Calculated properties

| formula | symmetry | system | theory | remark | result |
|---|---|---|---|---|---|
| AlAs | F4̄3m | sheared along [112̄] on (111) with all other stress components relaxed to a constant 2 GPa hydrostatic tension, stress and strain in excess of their hydrostatic values | DFT-r2SCAN | - | stiffness of the softest long-wavelength acoustic mode at a shear strain of 38.5% 4.1 GPa |
| amorphous SiO2 with 4.1 F per nm² | - | ligand transfer F* + BBr3 → Br* + BFBr2, which hands Br to a top Si atom (originally bonded to 3 O and 1 F), 1.45 nm² cell | r2SCAN+rVV10 | not checked against measurements; one patch of a glass that a learned potential made; the surface is metastable, as it has a lower form | adsorption energy E_ads prior to reaction, with negative values for exothermic adsorption -0.51 eV; energy of the separated products relative to the separated reactants -0.03 eV; ΔE_rxn (separated reactants → adsorbed products, before desorption) -0.43 eV; energy change on desorption of the gaseous product 0.40 eV |
| ZnGaInO₄ | P2/m | nearest-neighbor V_{Ga}–Sn_{Ga} pair, ordered cation arrangement, net magnetization 1 μB (q = -1), 0 μB (q = -2) | DD-r2SCAN | one charge is never the lowest (negative U); such values missed their lab check | structural relaxation energy of the q = -1 state from the atomic positions of the q = -2 state 1.03 eV; Huang–Rhys factor S for relaxation in charge state -1 from the geometry of charge state -2 36; effective phonon energy ħΩ in charge state -1, along the -1/-2 configuration coordinate 24 meV; structural relaxation energy of the q = -2 state from the atomic positions of the q = -1 state 1.35 eV; Huang–Rhys factor S for relaxation in charge state -2 from the geometry of charge state -1 40; effective phonon energy ħΩ in charge state -2, along the -1/-2 configuration coordinate 30 meV |
| wurtzite InN | P6₃mc | Feᵢ, +2 charge state with 4 unpaired e⁻ | DFT-PBEsol | - | distance between Fe and its 3 nearest N neighbours 1.95 angstrom; distance between Fe and its 3 nearest In neighbours 2.59 angstrom; Fe–In distance (4th to 6th nearest In atoms) 2.80 angstrom |
| gaseous Co(CO)(NO)(PH3) | - | name: carbonyl(nitrosyl)(phosphine)cobalt | binary-encounter-Bethe (BEB) theory on G0W0 levels//ωB97X-D3(BJ) | not checked against measurements; spin-contaminated | peak electron-impact TICS 15.4 Å²; electron ionization (EI) cross-section peak energy 89 eV |
| amorphous In-Ga-Zn oxide (In:Ga:Zn = 2:1:1) | - | O atom (bonded to 1 Ga and 2 Zn; 3.57 Å from the defect) at interstitial H (charge -1; as a hydroxyl; nearest metals Zn at 2.4 Å, Zn at 2.4 Å, Ga at 2.8 Å, In at 2.9 Å and Ga at 3.0 Å) | DFT-r2SCAN | such values missed their lab check; a learned potential made the glass; it may ionize in a larger cell; metals trap two of the electrons, and in HSE06 such forms are almost never as stable as charge +1 | ¹⁷O quadrupolar coupling constant C_Q 3.95 MHz; electric field gradient asymmetry parameter 0.83 |
| gaseous PMe2(NEtMe) | - | name: (ethylmethylamino)dimethylphosphine | binary-encounter-Bethe (BEB) theory on G0W0 levels//ωB97X-D3(BJ) | not checked against measurements | σ_ion (total, electron impact, 70 eV) 21.9 Å²; σ_ion (total, electron impact, 100 eV) 21.1 Å²; σ_ion (total, electron impact, 200 eV) 16.4 Å²; σ_ion (total, electron impact, 500 eV) 9.47 Å²; σ_ion (total, electron impact, 1000 eV) 5.70 Å² |
| reaction Al(CH3CH(CH2)CH3)I* → Al(CH3CH(CH2)CH3)* + I* on Al/Cu-terminated η2-CuAl(001) (axes b < c < a) | - | - | harmonic transition-state theory on r2SCAN+rVV10//rev-vdW-DF2 | the same calculation in rev-vdW-DF2 missed its lab check on barriers | log10(k_f/s⁻¹) at 200 °C 10.2; log10(k_f/s⁻¹) at 300 °C 10.5; log10(k_f/s⁻¹) at 400 °C 10.8; base-10 logarithm of the per-site reverse rate constant in s⁻¹ at 300 °C and unit coverages 10.9 |
| amorphous In-Ga oxide (In:Ga = 1:2) | - | O atom (bonded to 3 In and 1 Ga; 2.75 Å from the defect) at an O vacancy holding two H (charge +2; as one H on metal and a hydroxyl; the missing O was bonded to 2 Ga; nearest metals Ga at 1.8 Å, Ga at 2.0 Å, Ga at 2.7 Å, In at 3.3 Å and In at 3.5 Å) | DFT-r2SCAN | not checked against measurements; a learned potential made the glass; without the cell's charged background, about 0.2 eV higher per unit of positive charge; with the core hole its sign may differ | O 1s binding energy shift without final-state effects, relative to the O average in the defect-free film 0.65 eV; initial-state oxygen 1s core-electron binding energy minus that of the same atom without the defect 0.07 eV |
| amorphous In-Ga-Zn oxide (In:Ga:Zn = 1:3:6) | - | Ga atom (bonded to 4 O; 3.55 Å from the defect) at interstitial H (charge +1; as a hydroxyl; nearest metals Ga at 2.2 Å, Zn at 2.3 Å, Zn at 2.3 Å, Zn at 2.7 Å and Zn at 2.8 Å) | LAK on r2SCAN geometries | such values missed their lab check; a learned potential made the glass; includes a lasting rearrangement of the glass | ⁷¹Ga QCC (C_Q) 17.1 MHz |
| amorphous In-Ga oxide (In:Ga = 2:1) | - | In atom (bonded to 6 O; 3.42 Å from the defect) at interstitial H (charge -1; as a hydroxyl; nearest metals In at 2.5 Å, Ga at 2.6 Å, In at 2.6 Å, In at 2.7 Å and In at 3.3 Å) | HSE06 on r2SCAN geometries | such values missed their lab check, which had only other elements; a learned potential made the glass; metals trap two of the electrons, and in HSE06 such forms are almost never as stable as charge +1 | QCC C_Q for In-115 -154 MHz |
| CH₂CH₂OH on the Ru(0001) surface at a trimethylenemethane precoverage of 2.9 nm⁻² | - | 1.02 nm² cell, tmm: trimethylenemethane | rev-vdW-DF2 | this method missed its lab check on clean surfaces | ΔE_f (vs. CH₄(g), H₂O(g), H₂(g)) 2.20 eV; adsorption energy difference from the bare surface (positive if weaker) 1.01 eV |
| threefold-coordinated C with one dangling bond and three C neighbours, near the SiO₂/diamond(111) interface | - | 0.9 Å into the diamond from interface 2 | TASK | one site in one model; shallow levels aren't counted | stable charge with the Fermi level at the VBM of diamond 0.00 e; stable charge with the Fermi level at the CBM of diamond -1 e |
| hydroxyl-covered β-Ga₂O₃(010) slab with 5.8 terminal and 5.8 bridging OH per nm² of surface | - | Zr atom (in Cl3Zr; bonded to 3 Cl, and to 3 O of the surface) of the adsorbed product of the step O-H* + ZrCl4 → O-ZrCl3* + HCl, coverage 0.73 × 10¹⁴ cm⁻² | PBEsol ΔSCF on r2SCAN+rVV10 geometries | its lab check passed, but had no case like this; its calibration, in a metal, may not carry over; the product may have lower forms; less sure for a transition metal in a compound | Zr 3d5/2 BE (vs. E_vac of the adsorbate-free surface, one-point calibration to experiment) 186.98 eV |
| gaseous SiCl3(hmds)⁻ | - | doublet, anion of: (bis(trimethylsilyl)amino)trichlorosilane | ωB97X-D3(BJ) | - | largest Cl-Si-N angle (at the central atom) 109 degrees |
| dimerized Si(100) slab (2×1 reconstruction, one terminal H per dimer atom) | - | band of the C-C stretch of CH bonded to two C and Hf (mixed with the bend of CH bonded to two C and Hf; the 2nd highest in wavenumber of 3 such; 5 modes per cell) at the reacting site after the step Si-H* + Hf(MeCp)2Me(OMe) → Si-Hf(MeCp)2(OMe)* + CH4, 1.2 nm² supercell | r2SCAN+rVV10 | the product may have lower forms | lowest harmonic frequency in the band 1380 cm⁻¹; harmonic wavenumber of the highest mode in the band 1433 cm⁻¹ |
| adsorbate-free GaAs(110) | - | reaction H2S(g) → SH* + H* (dissociative adsorption; SH goes to the Ga atom and H to the As atom) at two top atoms that face each other across a trough (bare Ga and bare As), surface cell area 1.35 nm² | HSE06-D3(BJ)//r2SCAN+rVV10 | r2SCAN+rVV10 missed its lab check on barriers | activation barrier relative to the adsorbed state 0.36 eV; relative energy of the transition state (zero = separated reactants) -0.60 eV; barrier for the reverse reaction 0.17 eV |
| antipolar Pbca phase of Hf₀.₅Zr₀.₅O₂ with 12.5% Ce substitution on the cation sublattice | - | coherent with the (111) plane of the polar phase at 0% biaxial strain, in its own most stable orientation, one SQS supercell (Hf₁₄Zr₁₄Ce₄O₆₄) | r2SCAN+rVV10 | not checked against measurements | min(a_pc, b_pc, c_pc) 5.085 angstrom; middle pseudocubic lattice parameter 5.125 angstrom; long-axis lattice parameter of the pseudocubic cell 5.278 angstrom |
| an extra Re atom in amorphous Ni60Nb40 | - | relaxed from the largest voids, mean over sites | DFT-r2SCAN | a learned potential made the glass | q_Bader(Re) at the energy minimum -0.70 e; Bader volume of Re at its equilibrium site 18.0 Å3; magnetic moment of Re at its equilibrium site 0 μB; nearest-neighbor distance of Re in the relaxed structure 2.44 angstrom |
| cubic CdTe | - | Fᵢ | DFT-HSE06 | a lower state may be missing; spin-orbit coupling matters here, and is left out; this method missed its lab check | (1+/1−) transition level above the valence band 0.25 eV; (1+/1−) transition level below the conduction band 1.33 eV |
| clean alpha-Al₂O₃ (0001) | - | ordered monolayer of the phosphonic acid C6H2F5O3P (R-PO(OH)2 → RPO3H* + H*, R = pentafluorophenyl, H* on a surface anion), coverage 2.04 molecules nm⁻², 2 per surface cell | r2SCAN+rVV10 on rev-vdW-DF2 geometries | not checked against measurements; protons moved, so the layer isn't quite the equation's product; includes a rearrangement of the surface | energy change per molecule on reaction of the gas with the uncoated surface (negative if energy is released) -4.66 eV |
| reaction Ti(CH3CH(CH3)O)4* → Ti(CH3CH(CH3)O)3(CH3C(CH3)O)* + H* on Si-terminated C54-TiSi2(111) precovered with 7.7 CH3 per nm² | - | 1.82 nm² surface supercell | harmonic transition-state theory on r2SCAN+rVV10//rev-vdW-DF2 | the same calculation in rev-vdW-DF2 missed its lab check on clean surfaces' barriers; the surface itself rearranges; an adsorbed state may be short-lived; a lower path may have been missed; may be too fast, as any rise to the separated fragments isn't counted | log10(k_f/s⁻¹) at 200 °C -8.4; log10(k_f/s⁻¹) at 300 °C -4.6; log10(k_f/s⁻¹) at 400 °C -2.0 |
| 4H-SiC | - | nearest-neighbor Hᵢ–V_{Si} pair, Si(h) site, total magnetization 2 μ_B (q = -1) and 1 μ_B (q = -2), metastable structure at q = -2 | HSE06 + one-dimensional multiphonon theory | the spin is unsure; from an extrapolated curve; such values missed their lab check badly, and real capture can be far faster | σ_n (direct multiphonon, 300 K, q = -1) 1.9e-19 cm²; σ_n (direct multiphonon, 150 K, q = -1) 4e-20 cm²; σ_n (direct multiphonon, 450 K, q = -1) 4.7e-19 cm²; electron capture coefficient C_n at 300 K by direct multiphonon capture, initial charge state -1 3.7e-12 cm³/s; E_a of the electron capture cross section around 300 K, defect initially in charge state -1 0.06 eV |
| free-standing wurtzite (P6_3mc) GaN(112̄0) slab with 10 cation layers | - | H₂O coverage of 3 per 29 Å² on each side | r2SCAN+rVV10 | not checked against measurements | surface stress component parallel to the 5.19 Å lattice vector (positive = tensile) 1.23 N/m; surface stress ⊥ 5.19 Å cell edge (+ tensile, − compressive) 0.31 N/m; absolute in-plane shear surface stress parallel to the 5.19 Å cell edge 0.43 N/m |